ZnAg$_{4}$Sc$_{5}$ (P4/mmm); PET-OMAD-S (machine-learned potential); second-order elastic constant C$_{44}$ 52.20 GPa; Poisson's ratio (Voigt–Reuss–Hill average) 0.323; v$_{L}$ (polycrystal) 4.507 km s⁻¹; polycrystalline transverse sound velocity 2.305 km s⁻¹; elastic-constant Debye temperature T$_{D}$ 287.9 K